First-principles data

When hydrogen at an interstitial site next to a zirconium substitutional on yttrium in bixbyite yttrium(III) oxide (charge -1, spin 1/2, on the Y site with 6 O at a mean 2.28 Å, about C1 symmetry, nucleus: Zr with 6 O at 2.15 to 2.26 Å, part of the defect and with the most spin) is calculated with r2SCAN on HSE06 geometries (remark: hardly checked against measurements for such a metal; the orbital term is left out, and may be large; the isotropic part lacks core polarization; in a test radical the isotropic part was over 25% off the all-electron value), the Zr-91 spin-dipolar hyperfine constant A_dip (A∥ = A_iso + 2A_dip) is -8.26 MHz.
When Ta on Zr's site in monoclinic ZrO2 (P21/c) (charge 0, spin 1/2, about C1 symmetry, nucleus: Zr with 7 O at 2.05 to 2.28 Å, 3.44 Å from the atom with the most spin) is calculated with PBEsol on HSE06 geometries (remark: hardly checked against measurements for such a metal; the isotropic part lacks core polarization), the Zr-91 spin-dipolar hyperfine constant A_dip (A∥ = A_iso + 2A_dip) is 0.83 MHz.
When a chromium substitutional on hafnium in hafnium zirconate (HfZrO4) (Pc, No. 7) (polar orthorhombic phase, Hf and Zr in alternate (001) planes, charge +1, spin 1/2, about C1 symmetry, nucleus: Zr with 7 O at 2.03 to 2.30 Å, 3.33 Å from the atom with the most spin) is calculated with PBEsol on HSE06 geometries (remark: hardly checked against measurements for such a metal; may be spin-contaminated; the isotropic part lacks core polarization), the Zr-91 spin-dipolar hyperfine constant A_dip (A∥ = A_iso + 2A_dip) is -1.62 MHz.
When hydrogen at an interstitial site next to a zirconium substitutional on aluminum in corundum (aluminium oxide) (charge -1, spin 1/2, about C1 symmetry, nucleus: Zr with 1 H at 1.77 Å and 6 O at 2.07 to 2.22 Å, part of the defect and with the most spin) is calculated with r2SCAN on HSE06 geometries (remark: hardly checked against measurements for such a metal; the orbital term is left out, and may be large; the isotropic part lacks core polarization; in a test radical the isotropic part was over 25% off the all-electron value), the Zr-91 spin-dipolar hyperfine constant A_dip (A∥ = A_iso + 2A_dip) is 23.1 MHz.
When an oxygen-site vacancy in zircon (ZrSiO4) (charge +1, spin 1/2, about Cs symmetry, nucleus: Zr with 7 O at 2.08 to 2.23 Å, 3.13 Å from the atom with the most spin) is calculated with HSE06 (remark: this charge is never the stable one; the isotropic part lacks core polarization), the Zr-91 spin-dipolar hyperfine constant A_dip (A∥ = A_iso + 2A_dip) is -2.51 MHz.
We ran DD-PBE0 on HSE06 geometries on a zirconium substitutional on aluminum next to a sulfur substitutional on nitrogen in wurtzite aluminium nitride (P6_3mc, No. 186) (charge +1, spin 1/2, about Cs symmetry, nucleus: Zr with 4 N at 2.04 to 2.42 Å and 1 S at 2.44 Å, part of the defect and with the most spin) (remark: hardly checked against measurements for such a metal; the orbital term is left out, and may be large; the isotropic part lacks core polarization) and found that its Zr-91 spin-dipolar hyperfine constant A_dip (A∥ = A_iso + 2A_dip) is 17.3 MHz.
We ran DD-PBE0 on HSE06 geometries on a native oxygen interstitial next to a zirconium substitutional on indium in bixbyite indium sesquioxide (charge 0, spin 1/2, on the In site with 6 O at a mean 2.19 Å, about C1 symmetry, nucleus: Zr with 7 O at 2.01 to 2.23 Å, part of the defect, 2.01 Å from the atom with the most spin) (remark: this charge is never the stable one; the isotropic part lacks core polarization) and found that its Zr-91 spin-dipolar hyperfine constant A_dip (A∥ = A_iso + 2A_dip) is 0.55 MHz.